| compound | space group | system | functional | remark | conduction-band effective mass [m_e] | measured |
|---|---|---|---|---|---|---|
| MgCdGe2O6 | R3, no. 146 | - | SCAN | - | 0.27 | - |
| GaAl2P2As | I-4m2, no. 119 | - | mBJ | doubtful | 0.39 | - |
| rock-salt calcium monoselenide | - | uniaxially strained by +2.25% along [001], zero transverse strain | optB88-vdW | doubtful | 0.40 | - |
| cubic gallium monophosphide | - | biaxially strained by +0.8% in the (001) plane | DFT-PBE | - | 0.32 | unstrained GaP (F-43m): electron mass = 0.35 m_e (298 K) |
| Y2AsPO8 | I-4m2, no. 119 | - | DFT-PBEsol | - | 0.64 | - |
| zinc-blende cadmium(II) telluride | F-43m, no. 216 | biaxially strained by -1.5% in the (110) plane | DFT-PBE | - | 0.07 | unstrained CdTe (zincblende, F-43m): electron mass = 0.11 m_e (300 K) |
| AlB2N2P | I-4m2, no. 119 | biaxially strained by +2.4% in the (001) plane, cell otherwise fixed | DFT (r2SCAN) | - | 0.37 | - |
| cubic Na3Sb | Fm-3m | - | MS2 | doubtful | 0.10 | - |